First-principles data

1. Rb4 Sb2 Zn1 (space group R-3m): PET-OMAD-S (machine-learned potential) lowest zone-center optical phonon frequency (negative if imaginary) 33.64 1/cm, directionally averaged lattice thermal conductivity κL at 300 K 0.625 W/(m·K), lattice thermal conductivity κ⊥ (normal to c) at 300 K 0.665 W/(m·K), lattice thermal conductivity in the c direction at 300 K 0.546 W/(m·K), isotopically pure lattice thermal conductivity κ_pure at 300 K, averaged over x, y and z 0.626 W/(m·K)
2. Ba3B2Ti3O12 (space group P-62m), +0.8% biaxial strain in the (0001) plane: DFT-PBEsol lowest zone-center optical phonon frequency (negative if imaginary) -73.82 1/cm, orientationally averaged electronic relative permittivity εr,∞ 5.034, directionally averaged long-wavelength refractive index 2.244, double refraction (ne − no) 0.183
3. Cd1 Cs1 Na1 S2 (space group I-4m2): DFT-PBEsol lowest zone-center optical phonon frequency (negative if imaginary) 40.81 1/cm, orientationally averaged electronic relative permittivity εr,∞ 4.773, directionally averaged long-wavelength refractive index 2.185
4. ordered Ba0.5Sr0.25Ca0.25 (space group Cmm2): r2SCAN+SOC lowest zone-center optical phonon frequency (negative if imaginary) 28.00 1/cm
5. Hf1 Se2 Sn1 Te2 (space group C2/m), under biaxial strain of +2% in the (100) plane, other dimensions fixed: r2SCAN+D3(BJ) (remark: doubtful: it relaxed to a cell whose proportions differ from the given one's by over 8%) lowest zone-center optical phonon frequency (negative if imaginary) 29.85 1/cm
6. sulfur (S) (space group Cmme), under 1.5 GPa: r2SCAN+D3(BJ) lowest zone-center optical phonon frequency (negative if imaginary) 83.27 1/cm
7. Hg1 S1 Te3 Zn3 (space group P3m1), +1.6% isotropic strain within the (10-10) plane: DFT-PBEsol lowest zone-center optical phonon frequency (negative if imaginary) 23.10 1/cm
8. Ni1 Ta1 (space group P4/mmm): PET-OMat-S (machine-learned potential) lowest zone-center optical phonon frequency (negative if imaginary) 161.1 1/cm
9. LiLuC2O6 (space group R-3), +2.4% uniaxial strain along [0001], other dimensions held: DFT-r2SCAN lowest zone-center optical phonon frequency (negative if imaginary) 93.59 1/cm, orientationally averaged electronic relative permittivity εr,∞ 2.845, directionally averaged long-wavelength refractive index 1.687, double refraction (ne − no) -0.211
10. ordered Ta0.5Nb0.5Mo4 (space group Cmmm), -1% isotropic strain within the (001) plane: DFT-PBEsol lowest zone-center optical phonon frequency (negative if imaginary) 111.8 1/cm
11. Ba1 I1 O6 Rh1 (space group P312): r2SCAN+D3(BJ)-ATM lowest zone-center optical phonon frequency (negative if imaginary) 95.11 1/cm, orientationally averaged electronic relative permittivity εr,∞ 4.322, directionally averaged long-wavelength refractive index 2.079, double refraction (ne − no) -0.429
12. shandite-type Ni3In2Se2, under 8 GPa: SevenNet-0 (machine-learned potential) lowest zone-center optical phonon frequency (negative if imaginary) 54.17 1/cm
13. Br1 Cl1 Lu1 Sc1 Te2 (space group Pmm2): r2SCAN+D3(BJ) lowest zone-center optical phonon frequency (negative if imaginary) 51.37 1/cm
14. Fe1 Ga12 Ru3 (space group Amm2), +1.2% isotropic strain within the (001) plane: DFT-HSE06 lowest zone-center optical phonon frequency (negative if imaginary) 68.66 1/cm
15. In1 N6 Sc2 Y3 (space group C2/m), +1.2% uniaxial deformation along [010]: DFT-r2SCAN lowest zone-center optical phonon frequency (negative if imaginary) -61.12 1/cm
16. NiAs-type niobium monosulfide, +3% isotropic strain within the (10-10) plane: HISS lowest zone-center optical phonon frequency (negative if imaginary) 133.8 1/cm